Simulation summary

Compound; Space group; Method; Result
C11H19Cl2FeN2PS; P-1, no. 2; r²SCAN+rVV10; "Vzz at the Fe nucleus 16.0 ×10²¹ V/m²; Fe quadrupolar asymmetry parameter ηQ 0.28; Vzz at the P nucleus 5.94 ×10²¹ V/m²; P quadrupolar asymmetry parameter ηQ 0.63; Vzz at the S nucleus 17.9 ×10²¹ V/m²; S quadrupolar asymmetry parameter ηQ 0.36"
MgTc2O8 (magnesium technetium oxide); P-3m1, no. 164; r²SCAN+rVV10; "Vzz at the Mg nucleus 0.107 ×10²¹ V/m²; Mg quadrupolar asymmetry parameter ηQ 0.00; unsigned quadrupole coupling constant (QCC) of Mg 0.515 MHz; maximum magnesium nuclear quadrupole resonance (NQR) frequency 0.154 MHz; Vzz at the Tc nucleus 1.04 ×10²¹ V/m²; Tc quadrupolar asymmetry parameter ηQ 0.00"
intermetallic Mg3Rh2Au; Cmmm, no. 65; r2SCAN; "Vzz at the Rh nucleus 0.64 ×10²¹ V/m²; Rh quadrupolar asymmetry parameter ηQ 0.56"
intermetallic Ta4VRu5; P4/mmm, no. 123; r2SCAN; "Vzz at the V nucleus 0.94 ×10²¹ V/m²; V quadrupolar asymmetry parameter ηQ 0.00; unsigned quadrupole coupling constant (QCC) of V 1.19 MHz; maximum vanadium nuclear quadrupole resonance (NQR) frequency 0.254 MHz"
(S8)3(AsBr3); R3m, no. 160; r²SCAN+rVV10; "Vzz at the As nucleus -15.1 ×10²¹ V/m²; As quadrupolar asymmetry parameter ηQ 0.00; unsigned quadrupole coupling constant (QCC) of As 113 MHz; maximum arsenic nuclear quadrupole resonance (NQR) frequency 56.7 MHz; Vzz at the Br nucleus 55.3 ×10²¹ V/m²; Br quadrupolar asymmetry parameter ηQ 0.00"
SrLa2In2; P4/mbm; r2SCAN; "Vzz at the Sr nucleus 6.45 ×10²¹ V/m²; Sr quadrupolar asymmetry parameter ηQ 0.00; unsigned quadrupole coupling constant (QCC) of Sr 47.6 MHz; maximum strontium nuclear quadrupole resonance (NQR) frequency 7.93 MHz; Vzz at the La nucleus 11.3 ×10²¹ V/m²; La quadrupolar asymmetry parameter ηQ 0.18"
PdPoI2; P21/m; r²SCAN+rVV10; "Vzz at the Po nucleus -78.9 ×10²¹ V/m²; Po quadrupolar asymmetry parameter ηQ 0.33"
Mg2Ti4CN; P-3m1, no. 164; r2SCAN; "Vzz at the Mg nucleus -2.07 ×10²¹ V/m²; Mg quadrupolar asymmetry parameter ηQ 0.00; unsigned quadrupole coupling constant (QCC) of Mg 9.95 MHz; maximum magnesium nuclear quadrupole resonance (NQR) frequency 2.98 MHz; Vzz at the C nucleus 0.27 ×10²¹ V/m²; C quadrupolar asymmetry parameter ηQ 0.00"
CsKTeO3; P-3m1, no. 164; r2SCAN; "Vzz at the Cs nucleus 2.27 ×10²¹ V/m²; Cs quadrupolar asymmetry parameter ηQ 0.00; unsigned quadrupole coupling constant (QCC) of Cs 0.188 MHz; maximum cesium nuclear quadrupole resonance (NQR) frequency 0.040 MHz; Vzz at the Te nucleus -38.1 ×10²¹ V/m²; Te quadrupolar asymmetry parameter ηQ 0.00"
MgZr3Co2; P4/mmm; r2SCAN; "Vzz at the Mg nucleus 0.12 ×10²¹ V/m²; Mg quadrupolar asymmetry parameter ηQ 0.00; unsigned quadrupole coupling constant (QCC) of Mg 0.565 MHz; maximum magnesium nuclear quadrupole resonance (NQR) frequency 0.169 MHz; Vzz at the Co nucleus -0.26 ×10²¹ V/m²; Co quadrupolar asymmetry parameter ηQ 0.00"
YPdF7 (yttrium palladium fluoride); P2_1/c, no. 14; r2SCAN; "Vzz at the Y nucleus -5.61 ×10²¹ V/m²; Y quadrupolar asymmetry parameter ηQ 0.23"
Cr2Pd8Ge; Immm; r2SCAN; "Vzz at the Cr nucleus -0.70 ×10²¹ V/m²; Cr quadrupolar asymmetry parameter ηQ 0.16; unsigned quadrupole coupling constant (QCC) of Cr 2.54 MHz; maximum chromium nuclear quadrupole resonance (NQR) frequency 1.27 MHz; Vzz at the Ge nucleus 9.39 ×10²¹ V/m²; Ge quadrupolar asymmetry parameter ηQ 0.34"
ZrCr2; Cmcm; r2SCAN; "Vzz at the Zr nucleus 3.66 ×10²¹ V/m²; Zr quadrupolar asymmetry parameter ηQ 0.43; unsigned quadrupole coupling constant (QCC) of Zr 15.6 MHz; maximum zirconium nuclear quadrupole resonance (NQR) frequency 4.52 MHz"
C14H10CdN6S2; P-1, no. 2; r²SCAN+rVV10; "Vzz at the Cd nucleus 9.42 ×10²¹ V/m²; Cd quadrupolar asymmetry parameter ηQ 0.30; Vzz at the S nucleus 21.6 ×10²¹ V/m²; S quadrupolar asymmetry parameter ηQ 0.22; unsigned quadrupole coupling constant (QCC) of S 36.2 MHz; maximum sulfur nuclear quadrupole resonance (NQR) frequency 18.2 MHz"
intermetallic Hf5Sn3; P6_3/mcm, no. 193; r2SCAN; "Vzz at the Sn nucleus 10.4 ×10²¹ V/m²; Sn quadrupolar asymmetry parameter ηQ 0.92"
intermetallic TiNi3; P6_3/mmc, no. 194; r2SCAN; "Vzz at the Ti nucleus -1.34 ×10²¹ V/m²; Ti quadrupolar asymmetry parameter ηQ 0.00; unsigned quadrupole coupling constant (QCC) of Ti 7.99 MHz; maximum titanium nuclear quadrupole resonance (NQR) frequency 1.71 MHz; Vzz at the Ni nucleus 2.98 ×10²¹ V/m²; Ni quadrupolar asymmetry parameter ηQ 0.51"
Ba2CaCuSb2F14; C2/c, no. 15; r²SCAN+U; "Vzz at the Sb nucleus -19.5 ×10²¹ V/m²; Sb quadrupolar asymmetry parameter ηQ 0.22; unsigned quadrupole coupling constant (QCC) of Sb 256 MHz; maximum antimony nuclear quadrupole resonance (NQR) frequency 76.1 MHz"
intermetallic ScRu3Ga2; P-3m1, no. 164; r2SCAN; "Vzz at the Sc nucleus 0.44 ×10²¹ V/m²; Sc quadrupolar asymmetry parameter ηQ 0.00; unsigned quadrupole coupling constant (QCC) of Sc 2.36 MHz; maximum scandium nuclear quadrupole resonance (NQR) frequency 0.505 MHz; Vzz at the Ga nucleus -0.01 ×10²¹ V/m²"
BaAg2GeTe3S; P1, no. 1; r²SCAN+rVV10; "Vzz at the Ba nucleus 2.94 ×10²¹ V/m²; Ba quadrupolar asymmetry parameter ηQ 0.59; unsigned quadrupole coupling constant (QCC) of Ba 16.8 MHz; maximum barium nuclear quadrupole resonance (NQR) frequency 8.87 MHz; Vzz at the Ge nucleus 1.68 ×10²¹ V/m²; Ge quadrupolar asymmetry parameter ηQ 0.69"
Y6Ge2Te3S; C2/m, no. 12; r²SCAN+rVV10; "Vzz at the Ge nucleus -0.79 ×10²¹ V/m²; Ge quadrupolar asymmetry parameter ηQ 0.44; unsigned quadrupole coupling constant (QCC) of Ge 3.75 MHz; maximum germanium nuclear quadrupole resonance (NQR) frequency 0.616 MHz; Vzz at the S nucleus -0.85 ×10²¹ V/m²; S quadrupolar asymmetry parameter ηQ 0.96"
La3ScO6 (lanthanum scandium oxide); R-3, no. 148; r2SCAN; "Vzz at the La nucleus -11.2 ×10²¹ V/m²; La quadrupolar asymmetry parameter ηQ 0.28; unsigned quadrupole coupling constant (QCC) of La 55.6 MHz; maximum lanthanum nuclear quadrupole resonance (NQR) frequency 11.8 MHz"
intermetallic Ta5W4Mn; P4/mmm, no. 123; r2SCAN; "Vzz at the Mn nucleus -2.98 ×10²¹ V/m²; Mn quadrupolar asymmetry parameter ηQ 0.00; unsigned quadrupole coupling constant (QCC) of Mn 23.8 MHz; maximum manganese nuclear quadrupole resonance (NQR) frequency 7.13 MHz"
germanium selenide; R3m, no. 160; r2SCAN; "Vzz at the Ge nucleus -2.81 ×10²¹ V/m²; Ge quadrupolar asymmetry parameter ηQ 0.00; unsigned quadrupole coupling constant (QCC) of Ge 13.3 MHz; maximum germanium nuclear quadrupole resonance (NQR) frequency 2.22 MHz; Vzz at the Se nucleus -4.60 ×10²¹ V/m²; Se quadrupolar asymmetry parameter ηQ 0.00"
MgCu2Zn10; Fmmm; r2SCAN; "Vzz at the Mg nucleus -0.36 ×10²¹ V/m²; Mg quadrupolar asymmetry parameter ηQ 0.48; unsigned quadrupole coupling constant (QCC) of Mg 1.71 MHz; maximum magnesium nuclear quadrupole resonance (NQR) frequency 0.492 MHz; Vzz at the Cu nucleus -2.46 ×10²¹ V/m²; Cu quadrupolar asymmetry parameter ηQ 0.68"